Relaxed structures from a DFT study of Sc substituting for Al at the coincidence interface of Al3Sc(111) with N-terminated wurtzite AlN(000-1)

They can include metastable forms and reference structures, such as a clean host or a free molecule. Learned potentials proposed many of the starting structures, and made any amorphous part.

A periodic cell (Al132N52Sc28), relaxed in r2SCAN with the first 42 atoms held:
212
Lattice="11.5584 0 0 -5.7792 10.0099 0 0.4357 -1.8215 26.6868" pbc="T T T"
Al 9.463 2.091 21.524
N 1.896 -0.734 21.646
N 5.02 0.044 21.645
N 8.093 0.797 21.587
N -0.288 1.554 21.588
N 5.932 3.157 21.632
N -2.54 3.924 21.591
N 0.586 4.606 21.641
N 3.678 5.422 21.628
N -1.651 6.96 21.646
N 4.521 8.515 21.634
N 2.839 2.342 21.706
N 6.767 6.238 21.708
N 1.432 7.695 21.701
Al 0.093 -0.245 22.242
Al 3.24 0.523 22.241
Al 6.345 1.363 22.238
Al 4.173 3.673 22.249
Al -1.172 5.153 22.244
Al 1.919 5.875 22.246
Al 4.947 6.727 22.242
Al -3.413 7.491 22.241
Al -0.34 8.261 22.237
Al 8.54 -0.987 22.253
Al 1.031 2.829 22.266
Al 7.252 4.425 22.26
Al 2.216 -0.417 24.783
Al 5.123 -0.433 24.786
Al 5.075 4.538 24.823
Al 2.209 4.629 24.821
Al -2.12 7.066 24.789
Al 3.72 7.064 24.816
Al 8.05 -0.421 24.884
Al 10.939 -0.405 24.853
Al 6.552 2.018 24.858
Al 0.74 2.106 24.886
Sc 3.612 2.074 24.883
Al 7.989 4.525 24.888
Al -0.712 4.599 24.859
Sc 6.587 7.032 24.88
Sc 0.801 7.121 24.885
Sc 9.444 2.069 24.973
Al 3.236 2.205 0.534
Al 1.774 4.738 0.54
Al 4.675 4.701 0.521
Al 0.329 7.226 0.519
Al 6.106 7.197 0.537
Al -3.989 9.729 0.534
Al -1.115 9.721 0.533
Al 1.814 9.72 0.536
Al 4.69 9.727 0.519
Sc 0.368 2.237 0.575
Sc 6.128 2.18 0.575
Al 9.031 2.205 0.572
Al -1.108 4.737 0.575
Al 7.546 4.7 0.573
Sc -2.582 7.227 0.575
Sc 3.232 7.218 0.576
Al 0.348 0.539 2.916
Sc 3.233 0.536 2.911
Al 6.124 0.532 2.917
Sc 9.018 0.527 2.913
Al -1.099 3.042 2.934
Al 1.792 3.044 2.917
Al 4.677 3.03 2.924
Al 7.566 3.031 2.939
Al -2.556 5.539 2.933
Al 3.229 5.542 2.925
Sc 6.108 5.534 2.916
Sc 0.345 5.551 2.913
Al -4.003 8.043 2.909
Al -1.108 8.046 2.912
Al 1.792 8.043 2.919
Al 4.675 8.036 2.919
Al 1.787 1.362 5.275
Al 4.687 1.362 5.291
Al 7.568 1.353 5.296
Al 10.455 1.353 5.285
Al 0.35 3.877 5.282
Sc 3.234 3.862 5.288
Al 6.115 3.865 5.307
Sc 9.009 3.865 5.32
Al -1.096 6.365 5.282
Al 1.792 6.368 5.295
Al 4.674 6.363 5.302
Al 7.545 6.361 5.281
Al -2.551 8.862 5.267
Sc 0.346 8.864 5.26
Al 3.234 8.864 5.293
Sc 6.12 8.862 5.267
Al 1.81 -0.278 7.636
Al 4.624 -0.329 7.627
Al 10.463 -0.288 7.647
Sc 0.349 2.237 7.615
Sc -2.601 7.163 7.608
Al 0.317 7.187 7.633
Al 7.522 -0.335 7.667
Al 3.258 2.129 7.684
Sc 6.165 2.17 7.677
Al 9.024 2.193 7.681
Al -1.099 4.7 7.684
Al 1.818 4.683 7.672
Al 4.695 4.67 7.685
Al 7.556 4.697 7.704
Sc 3.23 7.199 7.691
Al 6.112 7.228 7.686
Al 0.466 0.623 9.869
Al -1.275 8.039 9.85
Al 5.885 0.284 9.964
Al 4.689 2.829 10.004
Al 1.98 2.969 10.001
Al 3.291 5.508 10.033
Al 1.711 7.995 10.039
Al 4.673 8.136 10.041
Al -4.055 8.269 10.014
Sc 8.925 0.543 10.054
Al -1.06 3.049 10.053
Al 7.708 3.095 10.067
Al -2.516 5.532 10.057
Sc 0.407 5.468 10.069
Sc 6.152 5.567 10.127
Sc 3.186 0.534 11.965
Sc 0.067 -0.538 12.305
Sc 6.377 1.734 12.254
Al 0.728 2.701 12.334
Sc 3.658 3.879 12.302
Al -3.198 7.339 12.344
Sc -0.081 8.363 12.287
Al 9.413 2.224 12.424
Al 7.563 4.526 12.427
Al -1.238 5.089 12.436
Al 1.914 6.241 12.419
Al 4.735 6.648 12.424
Al 2.946 8.906 12.439
N 3.227 0.56 14.157
N 6.355 1.383 14.333
N 0.985 2.871 14.28
N 4.098 3.652 14.343
N 7.248 4.431 14.35
N -3.43 7.471 14.282
N 8.565 -0.96 14.396
N 0.121 -0.231 14.381
N 9.457 2.095 14.369
N -1.186 5.18 14.373
N 1.894 5.956 14.369
N 5.005 6.714 14.367
N -0.309 8.283 14.36
Al 1.93 -0.727 14.808
Al 4.999 0.085 14.802
Al 2.774 2.325 14.806
Al 6.784 6.221 14.85
Al -1.636 6.988 14.845
Al 8.119 0.831 14.881
Al -0.332 1.566 14.866
Al 5.882 3.177 14.873
Al -2.532 3.896 14.877
Al 0.581 4.666 14.858
Al 3.666 5.449 14.895
Al 1.457 7.757 14.885
Al 4.556 8.505 14.892
N 1.927 -0.729 16.726
N 4.997 0.065 16.726
N 2.786 2.335 16.718
N 8.125 0.827 16.811
N -0.326 1.588 16.795
N 5.898 3.15 16.767
N -2.541 3.89 16.807
N 0.581 4.653 16.764
N 3.674 5.436 16.79
N 6.793 6.223 16.755
N -1.657 6.98 16.754
N 1.448 7.742 16.779
N 4.562 8.505 16.788
Al 8.56 -0.997 17.298
Al 0.139 -0.234 17.264
Al 3.233 0.558 17.294
Al 6.322 1.345 17.273
Al 9.46 2.1 17.34
Al 1.033 2.866 17.29
Al 4.11 3.631 17.287
Al 7.226 4.434 17.293
Al -1.191 5.191 17.282
Al 1.895 5.949 17.31
Al 5.016 6.715 17.311
Al -3.427 7.489 17.296
Al -0.329 8.274 17.278
N 8.545 -1.015 19.198
N 0.138 -0.247 19.172
N 3.23 0.556 19.201
N 6.313 1.337 19.177
N 1.058 2.858 19.189
N 4.123 3.629 19.194
N 7.22 4.446 19.193
N -1.184 5.198 19.183
N 1.895 5.937 19.21
N 5.01 6.716 19.211
N -3.431 7.483 19.204
N -0.324 8.267 19.195
N 9.463 2.096 19.335
Al 1.908 -0.738 19.744
Al 5.002 0.044 19.742
Al 8.041 0.744 19.68
Al -0.214 1.542 19.682
Al 5.903 3.142 19.737
Al -2.563 3.999 19.685
Al 0.583 4.644 19.747
Al 3.677 5.426 19.735
Al -1.648 6.984 19.741
Al 4.552 8.507 19.738
Al 2.825 2.349 19.776
Al 6.774 6.231 19.775
Al 1.436 7.713 19.766

A periodic cell (Al132N52Sc28), relaxed in r2SCAN with the first 42 atoms held:
212
Lattice="11.5584 0 0 -5.7792 10.0099 0 0.4357 -1.8215 26.6868" pbc="T T T"
Al 9.463 2.091 21.524
N 1.896 -0.734 21.646
N 5.02 0.044 21.645
N 8.093 0.797 21.587
N -0.288 1.554 21.588
N 5.932 3.157 21.632
N -2.54 3.924 21.591
N 0.586 4.606 21.641
N 3.678 5.422 21.628
N -1.651 6.96 21.646
N 4.521 8.515 21.634
N 2.839 2.342 21.706
N 6.767 6.238 21.708
N 1.432 7.695 21.701
Al 0.093 -0.245 22.242
Al 3.24 0.523 22.241
Al 6.345 1.363 22.238
Al 4.173 3.673 22.249
Al -1.172 5.153 22.244
Al 1.919 5.875 22.246
Al 4.947 6.727 22.242
Al -3.413 7.491 22.241
Al -0.34 8.261 22.237
Al 8.54 -0.987 22.253
Al 1.031 2.829 22.266
Al 7.252 4.425 22.26
Al 2.216 -0.417 24.783
Al 5.123 -0.433 24.786
Al 5.075 4.538 24.823
Al 2.209 4.629 24.821
Al -2.12 7.066 24.789
Al 3.72 7.064 24.816
Al 8.05 -0.421 24.884
Al 10.939 -0.405 24.853
Al 6.552 2.018 24.858
Al 0.74 2.106 24.886
Sc 3.612 2.074 24.883
Al 7.989 4.525 24.888
Al -0.712 4.599 24.859
Sc 6.587 7.032 24.88
Sc 0.801 7.121 24.885
Sc 9.444 2.069 24.973
Al 3.226 2.221 0.535
Al 4.665 4.717 0.519
Al 1.763 4.755 0.538
Al 0.319 7.242 0.522
Al 6.097 7.212 0.537
Al -3.997 9.745 0.533
Al -1.125 9.736 0.534
Al 1.801 9.734 0.538
Al 4.681 9.742 0.517
Sc 6.118 2.194 0.573
Al 9.02 2.22 0.573
Sc 0.356 2.253 0.573
Al 7.538 4.717 0.572
Al -1.118 4.754 0.575
Sc -2.59 7.244 0.579
Sc 3.221 7.235 0.576
Al 0.328 0.567 2.911
Sc 3.212 0.562 2.91
Al 6.105 0.555 2.916
Sc 9 0.555 2.912
Al -1.118 3.073 2.933
Al 1.773 3.075 2.908
Al 4.658 3.058 2.914
Al 7.548 3.06 2.933
Al -2.573 5.572 2.94
Sc 0.324 5.583 2.916
Al 3.208 5.573 2.92
Sc 6.092 5.566 2.913
Al -4.016 8.069 2.916
Al -1.127 8.074 2.925
Al 1.771 8.072 2.924
Al 4.655 8.066 2.918
Al 1.755 1.407 5.265
Al 4.651 1.399 5.274
Al 7.548 1.386 5.28
Al 10.425 1.394 5.283
Al 0.322 3.923 5.28
Sc 3.201 3.907 5.264
Al 6.09 3.907 5.282
Sc 8.987 3.904 5.319
Al -1.124 6.41 5.307
Al 1.758 6.409 5.302
Al 4.646 6.406 5.293
Al 7.533 6.408 5.298
Al -2.578 8.899 5.29
Sc 0.314 8.906 5.288
Al 3.204 8.901 5.293
Sc 6.09 8.906 5.261
Al 1.77 -0.214 7.629
Al 10.431 -0.241 7.635
Al 3.218 2.198 7.631
Sc 6.128 2.205 7.612
Sc 0.311 2.296 7.607
Al 4.664 4.719 7.645
Al 4.58 -0.26 7.683
Al 7.514 -0.29 7.671
Al 8.986 2.227 7.683
Al -1.122 4.743 7.702
Al 1.79 4.729 7.684
Al 7.532 4.722 7.68
Sc -2.618 7.212 7.679
Al 0.284 7.235 7.683
Sc 3.208 7.237 7.691
Al 6.094 7.289 7.669
Al 0.401 0.706 9.852
Al 4.669 2.906 9.861
Al 5.948 0.427 9.999
Al 1.991 2.999 10.015
Al 7.535 3.015 10.046
Al 3.294 5.521 10.037
Al 1.713 8.03 10.031
Al -1.304 8.159 10
Al 4.656 8.158 10.043
Al -4.113 8.398 9.965
Sc 8.896 0.539 10.071
Al -1.142 3.036 10.056
Al -2.583 5.404 10.067
Sc 0.333 5.525 10.127
Sc 6.153 5.631 10.052
Sc 3.241 0.603 11.965
Sc -3.086 7.243 12.24
Sc 0.091 -0.479 12.3
Al 6.375 1.629 12.335
Sc 3.866 3.836 12.292
Sc 0.118 8.524 12.299
Al 9.415 2.142 12.443
Al 0.77 2.716 12.361
Al 7.386 4.363 12.416
Al -1.261 4.818 12.43
Al 1.976 6.213 12.424
Al 4.82 6.634 12.427
Al 3.029 8.866 12.431
N 3.251 0.55 14.157
N 6.379 1.331 14.284
N 0.997 2.854 14.305
N -3.382 7.448 14.307
N -0.293 8.262 14.341
N 0.143 -0.246 14.383
N 9.458 2.058 14.382
N 4.11 3.638 14.359
N 7.248 4.399 14.358
N -1.191 5.144 14.353
N 1.906 5.939 14.366
N 5.031 6.698 14.374
N 2.808 9.022 14.39
Al 1.955 -0.748 14.803
Al 5.006 0.06 14.809
Al 2.787 2.319 14.804
Al 5.894 3.131 14.842
Al 8.133 0.794 14.884
Al -0.32 1.549 14.871
Al -2.537 3.864 14.878
Al 0.589 4.65 14.855
Al 3.683 5.433 14.892
Al 6.812 6.199 14.851
Al -1.599 6.957 14.87
Al 1.478 7.732 14.888
Al 4.582 8.487 14.892
N 1.94 -0.74 16.727
N 5.011 0.049 16.724
N 2.795 2.321 16.719
N 8.128 0.807 16.811
N -0.319 1.573 16.8
N 5.908 3.117 16.75
N -2.534 3.872 16.808
N 0.587 4.642 16.763
N 3.684 5.424 16.789
N 6.805 6.203 16.757
N -1.634 6.96 16.765
N 1.46 7.728 16.779
N 4.574 8.493 16.788
Al 8.573 -1.012 17.301
Al 0.151 -0.246 17.265
Al 3.242 0.547 17.294
Al 6.331 1.329 17.286
Al 9.466 2.083 17.339
Al 1.042 2.853 17.286
Al 4.122 3.615 17.277
Al 7.229 4.412 17.286
Al -1.183 5.169 17.29
Al 1.906 5.934 17.311
Al 5.028 6.7 17.308
Al -3.416 7.475 17.288
Al -0.313 8.26 17.288
N 8.551 -1.024 19.199
N 0.145 -0.254 19.173
N 3.237 0.548 19.201
N 6.318 1.328 19.182
N 1.063 2.851 19.188
N 4.131 3.621 19.189
N 7.221 4.434 19.189
N -1.18 5.187 19.187
N 1.901 5.929 19.21
N 5.016 6.708 19.21
N -3.425 7.475 19.2
N -0.317 8.259 19.199
N 9.466 2.087 19.335
Al 1.914 -0.746 19.743
Al 5.006 0.037 19.746
Al 8.047 0.736 19.682
Al -0.21 1.535 19.681
Al 5.907 3.136 19.739
Al -2.562 3.991 19.683
Al 0.587 4.636 19.748
Al 3.683 5.419 19.734
Al -1.644 6.976 19.741
Al 4.559 8.499 19.738
Al 2.83 2.343 19.774
Al 6.78 6.223 19.772
Al 1.443 7.705 19.769

A periodic cell (Al132N52Sc28), relaxed in r2SCAN with the first 42 atoms held:
212
Lattice="11.5584 0 0 -5.7792 10.0099 0 0.4357 -1.8215 26.6868" pbc="T T T"
Al 9.463 2.091 21.524
N 1.896 -0.734 21.646
N 5.02 0.044 21.645
N 8.093 0.797 21.587
N -0.288 1.554 21.588
N 5.932 3.157 21.632
N -2.54 3.924 21.591
N 0.586 4.606 21.641
N 3.678 5.422 21.628
N -1.651 6.96 21.646
N 4.521 8.515 21.634
N 2.839 2.342 21.706
N 6.767 6.238 21.708
N 1.432 7.695 21.701
Al 0.093 -0.245 22.242
Al 3.24 0.523 22.241
Al 6.345 1.363 22.238
Al 4.173 3.673 22.249
Al -1.172 5.153 22.244
Al 1.919 5.875 22.246
Al 4.947 6.727 22.242
Al -3.413 7.491 22.241
Al -0.34 8.261 22.237
Al 8.54 -0.987 22.253
Al 1.031 2.829 22.266
Al 7.252 4.425 22.26
Al 2.216 -0.417 24.783
Al 5.123 -0.433 24.786
Al 5.075 4.538 24.823
Al 2.209 4.629 24.821
Al -2.12 7.066 24.789
Al 3.72 7.064 24.816
Al 8.05 -0.421 24.884
Al 10.939 -0.405 24.853
Al 6.552 2.018 24.858
Al 0.74 2.106 24.886
Sc 3.612 2.074 24.883
Al 7.989 4.525 24.888
Al -0.712 4.599 24.859
Sc 6.587 7.032 24.88
Sc 0.801 7.121 24.885
Sc 9.444 2.069 24.973
Al 3.244 2.22 0.534
Al 4.683 4.718 0.518
Al 1.78 4.755 0.537
Al 0.337 7.242 0.52
Al 6.115 7.215 0.539
Al -3.98 9.746 0.534
Al -1.106 9.736 0.535
Al 1.822 9.734 0.536
Al 4.699 9.742 0.52
Sc 6.138 2.196 0.571
Al 9.041 2.22 0.573
Sc 0.376 2.252 0.577
Al 7.556 4.717 0.574
Al -1.1 4.753 0.574
Sc -2.574 7.245 0.577
Sc 3.241 7.236 0.576
Al 0.362 0.568 2.925
Sc 3.245 0.566 2.91
Al 6.141 0.556 2.909
Sc 9.037 0.556 2.916
Al -1.082 3.07 2.94
Al 1.802 3.072 2.916
Al 4.692 3.06 2.911
Al 7.585 3.06 2.932
Al -2.538 5.57 2.935
Sc 0.36 5.58 2.914
Al 3.243 5.574 2.919
Sc 6.125 5.566 2.913
Al -3.986 8.073 2.917
Al -1.095 8.076 2.917
Al 1.808 8.073 2.92
Al 4.691 8.069 2.924
Al 1.8 1.41 5.29
Al 4.706 1.402 5.266
Al 7.601 1.386 5.278
Al 10.478 1.394 5.308
Al 0.368 3.909 5.297
Sc 3.254 3.909 5.258
Al 6.14 3.91 5.281
Sc 9.031 3.902 5.32
Al -1.076 6.409 5.283
Al 1.809 6.41 5.295
Al 4.692 6.412 5.293
Al 7.57 6.407 5.284
Al -2.528 8.91 5.276
Sc 0.369 8.91 5.266
Al 3.257 8.909 5.301
Sc 6.142 8.911 5.29
Al 4.659 -0.263 7.633
Al 3.293 2.2 7.625
Sc 6.199 2.206 7.604
Al 4.721 4.721 7.631
Sc -2.568 7.223 7.618
Al 0.341 7.236 7.646
Al 7.565 -0.292 7.684
Al 1.85 -0.212 7.687
Al 10.49 -0.239 7.687
Al 9.035 2.224 7.702
Sc 0.361 2.283 7.679
Al -1.088 4.748 7.682
Al 1.852 4.711 7.668
Al 7.58 4.737 7.684
Sc 3.251 7.237 7.692
Al 6.138 7.27 7.672
Al 4.775 2.916 9.844
Al -1.233 8.133 9.869
Al 5.966 0.4 10.013
Al 0.52 0.67 10.006
Al 2.133 2.982 9.967
Al 3.322 5.521 10.039
Al 1.722 8.018 10.037
Al 4.688 8.136 10.036
Al -4.023 8.268 9.999
Sc 8.979 0.569 10.128
Al 7.566 3.088 10.052
Al -1.215 3.152 10.072
Sc 0.388 5.488 10.054
Al -2.569 5.591 10.055
Sc 6.163 5.654 10.069
Sc 3.277 0.52 11.963
Sc 11.696 -0.746 12.312
Sc 0.63 2.666 12.254
Sc 3.91 3.783 12.287
Al -3.159 7.307 12.316
Sc -0.014 8.375 12.293
Al 6.359 1.584 12.361
Al 9.182 2.295 12.435
Al 7.312 4.402 12.434
Al -1.312 5.044 12.417
Al 1.921 6.145 12.427
Al 4.741 6.578 12.418
Al 2.979 8.826 12.435
N 3.23 0.533 14.157
N 6.359 1.328 14.309
N 0.95 2.824 14.329
N -3.439 7.453 14.255
N 0.116 -0.25 14.363
N 9.427 2.079 14.361
N 4.085 3.627 14.361
N 7.214 4.417 14.37
N -1.221 5.161 14.361
N 1.879 5.924 14.375
N 4.996 6.693 14.368
N -0.312 8.257 14.358
N 2.785 9.019 14.387
Al 1.93 -0.741 14.811
Al 4.993 0.052 14.807
Al 2.755 2.307 14.798
Al 5.872 3.128 14.846
Al -1.646 6.969 14.84
Al 8.114 0.794 14.881
Al -0.366 1.532 14.896
Al -2.563 3.884 14.878
Al 0.555 4.636 14.856
Al 3.654 5.419 14.891
Al 6.773 6.205 14.851
Al 1.454 7.725 14.886
Al 4.55 8.481 14.896
N 1.918 -0.744 16.725
N 4.994 0.047 16.726
N 2.779 2.315 16.718
N -1.667 6.967 16.749
N 8.115 0.806 16.809
N -0.349 1.563 16.81
N 5.891 3.119 16.754
N -2.553 3.875 16.807
N 0.563 4.641 16.764
N 3.667 5.419 16.789
N 6.787 6.212 16.756
N 1.443 7.725 16.779
N 4.556 8.49 16.788
Al 8.554 -1.014 17.302
Al 0.131 -0.253 17.274
Al 3.228 0.545 17.294
Al 6.315 1.327 17.282
Al 9.443 2.086 17.347
Al 1.023 2.85 17.276
Al 4.105 3.611 17.277
Al 7.211 4.416 17.284
Al -1.204 5.177 17.283
Al 1.887 5.93 17.308
Al 5.008 6.697 17.31
Al -3.434 7.474 17.3
Al -0.334 8.257 17.278
N 8.541 -1.025 19.2
N 0.135 -0.257 19.177
N 3.227 0.546 19.2
N 6.31 1.327 19.181
N 1.052 2.849 19.183
N 4.12 3.619 19.19
N 7.211 4.436 19.188
N -1.192 5.19 19.183
N 1.89 5.927 19.209
N 5.005 6.707 19.21
N -3.435 7.475 19.206
N -0.328 8.257 19.195
N 9.455 2.088 19.337
Al 1.906 -0.746 19.747
Al 4.998 0.035 19.744
Al 8.038 0.736 19.684
Al -0.218 1.535 19.68
Al 5.898 3.135 19.738
Al -2.571 3.994 19.683
Al 0.578 4.635 19.745
Al 3.673 5.416 19.733
Al -1.651 6.976 19.742
Al 4.548 8.497 19.74
Al 2.82 2.342 19.772
Al 6.769 6.223 19.774
Al 1.433 7.703 19.766

A periodic cell (Al132N52Sc28), relaxed in r2SCAN with the first 42 atoms held:
212
Lattice="11.5584 0 0 -5.7792 10.0099 0 0.4357 -1.8215 26.6868" pbc="T T T"
Al 9.463 2.091 21.524
N 1.896 -0.734 21.646
N 5.02 0.044 21.645
N 8.093 0.797 21.587
N -0.288 1.554 21.588
N 5.932 3.157 21.632
N -2.54 3.924 21.591
N 0.586 4.606 21.641
N 3.678 5.422 21.628
N -1.651 6.96 21.646
N 4.521 8.515 21.634
N 2.839 2.342 21.706
N 6.767 6.238 21.708
N 1.432 7.695 21.701
Al 0.093 -0.245 22.242
Al 3.24 0.523 22.241
Al 6.345 1.363 22.238
Al 4.173 3.673 22.249
Al -1.172 5.153 22.244
Al 1.919 5.875 22.246
Al 4.947 6.727 22.242
Al -3.413 7.491 22.241
Al -0.34 8.261 22.237
Al 8.54 -0.987 22.253
Al 1.031 2.829 22.266
Al 7.252 4.425 22.26
Al 2.216 -0.417 24.783
Al 5.123 -0.433 24.786
Al 5.075 4.538 24.823
Al 2.209 4.629 24.821
Al -2.12 7.066 24.789
Al 3.72 7.064 24.816
Al 8.05 -0.421 24.884
Al 10.939 -0.405 24.853
Al 6.552 2.018 24.858
Al 0.74 2.106 24.886
Sc 3.612 2.074 24.883
Al 7.989 4.525 24.888
Al -0.712 4.599 24.859
Sc 6.587 7.032 24.88
Sc 0.801 7.121 24.885
Sc 9.444 2.069 24.973
Al 3.231 2.222 0.532
Al 4.669 4.718 0.516
Al 1.768 4.755 0.535
Al 0.323 7.243 0.519
Al 6.1 7.213 0.533
Al -3.992 9.747 0.529
Al -1.12 9.738 0.531
Al 1.807 9.736 0.535
Al 4.685 9.743 0.515
Sc 6.123 2.196 0.57
Al 9.026 2.22 0.57
Sc 0.362 2.255 0.573
Al 7.541 4.718 0.569
Al -1.112 4.755 0.571
Sc -2.587 7.245 0.575
Sc 3.225 7.236 0.573
Al 0.337 0.571 2.91
Sc 3.219 0.565 2.904
Al 6.113 0.558 2.909
Sc 9.01 0.557 2.908
Al -1.107 3.074 2.93
Al 1.78 3.076 2.909
Al 4.666 3.06 2.91
Al 7.557 3.061 2.928
Al -2.565 5.573 2.931
Sc 0.334 5.583 2.908
Al 3.217 5.574 2.915
Sc 6.098 5.569 2.902
Al -4.009 8.073 2.907
Al -1.121 8.075 2.916
Al 1.78 8.074 2.918
Al 4.662 8.067 2.912
Al 1.769 1.41 5.271
Al 4.663 1.401 5.261
Al 7.563 1.39 5.274
Al 10.443 1.4 5.282
Al 0.333 3.924 5.282
Sc 3.214 3.909 5.264
Al 6.106 3.912 5.271
Sc 9.005 3.903 5.308
Al -1.113 6.41 5.29
Al 1.771 6.412 5.294
Al 4.652 6.415 5.28
Al 7.54 6.41 5.273
Al -2.568 8.904 5.274
Sc 0.328 8.91 5.269
Al 3.214 8.909 5.292
Sc 6.1 8.913 5.253
Al 4.592 -0.273 7.648
Al 1.783 -0.213 7.636
Al 3.241 2.193 7.642
Sc 6.129 2.2 7.596
Sc 0.33 2.301 7.629
Al 4.671 4.727 7.631
Al 7.54 4.741 7.638
Al 6.089 7.306 7.634
Al 7.508 -0.291 7.678
Al 10.437 -0.223 7.656
Al 8.994 2.24 7.687
Al -1.129 4.743 7.704
Al 1.809 4.729 7.675
Sc -2.62 7.215 7.656
Al 0.29 7.231 7.652
Sc 3.212 7.245 7.687
Al 0.436 0.704 9.885
Al 4.743 2.944 9.895
Al 7.527 3.104 9.931
Al -1.297 8.116 9.933
Al 5.885 0.412 10.012
Al 2.039 2.994 10.031
Al 3.282 5.544 10.046
Sc 6.125 5.716 9.968
Al 1.688 8.041 10.025
Al 4.635 8.194 10.048
Al -4.088 8.361 9.982
Sc 8.86 0.592 10.11
Al -1.13 3.086 10.114
Sc 0.384 5.497 10.073
Al -2.57 5.578 10.155
Sc 3.208 0.534 11.962
Sc 0.068 -0.51 12.303
Al 6.358 1.619 12.348
Sc 3.859 3.831 12.312
Al -3.257 7.386 12.309
Sc 0.031 8.445 12.292
Al 0.769 2.713 12.353
Sc 7.298 4.407 12.407
Al -1.246 4.91 12.432
Al 1.944 6.207 12.421
Al 4.819 6.612 12.422
Al 2.986 8.87 12.438
Al 9.44 2.18 12.481
N 3.242 0.543 14.157
N 6.37 1.305 14.315
N 0.993 2.85 14.302
N -3.409 7.446 14.263
N -0.303 8.257 14.347
N 0.135 -0.25 14.385
N 9.464 2.053 14.411
N 4.096 3.634 14.375
N -1.179 5.159 14.362
N 1.907 5.934 14.363
N 5.017 6.703 14.388
N 2.803 9.019 14.393
N 7.243 4.406 14.465
Al 1.943 -0.746 14.803
Al 5.002 0.049 14.817
Al 2.778 2.312 14.813
Al -1.623 6.961 14.84
Al 8.127 0.789 14.895
Al -0.318 1.545 14.883
Al 5.883 3.108 14.856
Al -2.52 3.87 14.889
Al 0.591 4.649 14.86
Al 3.677 5.432 14.901
Al 6.794 6.214 14.885
Al 1.469 7.729 14.884
Al 4.571 8.487 14.903
N 1.935 -0.747 16.725
N 5.002 0.041 16.733
N 2.789 2.315 16.726
N 8.125 0.804 16.821
N -0.316 1.569 16.809
N 5.895 3.106 16.766
N -2.523 3.87 16.82
N 0.587 4.64 16.766
N 3.681 5.423 16.798
N 6.8 6.221 16.778
N -1.651 6.962 16.75
N 1.454 7.725 16.779
N 4.567 8.495 16.797
Al 8.565 -1.015 17.306
Al 0.148 -0.25 17.271
Al 3.237 0.542 17.298
Al 6.324 1.322 17.29
Al 9.467 2.081 17.342
Al 1.039 2.852 17.293
Al 4.116 3.611 17.283
Al 7.227 4.409 17.263
Al -1.184 5.175 17.288
Al 1.902 5.933 17.314
Al 5.02 6.704 17.319
Al -3.417 7.477 17.306
Al -0.323 8.253 17.282
N 8.548 -1.027 19.203
N 0.144 -0.257 19.178
N 3.233 0.546 19.204
N 6.316 1.324 19.187
N 1.061 2.851 19.194
N 4.126 3.62 19.194
N 7.22 4.434 19.181
N -1.181 5.19 19.188
N 1.898 5.929 19.213
N 5.012 6.708 19.217
N -3.425 7.476 19.211
N -0.32 8.255 19.198
N 9.465 2.085 19.339
Al 1.912 -0.747 19.748
Al 5.004 0.034 19.745
Al 8.045 0.735 19.682
Al -0.212 1.534 19.682
Al 5.906 3.135 19.735
Al -2.564 3.991 19.677
Al 0.585 4.636 19.748
Al 3.68 5.417 19.735
Al -1.644 6.975 19.744
Al 4.556 8.498 19.74
Al 2.828 2.342 19.775
Al 6.778 6.219 19.77
Al 1.439 7.704 19.769
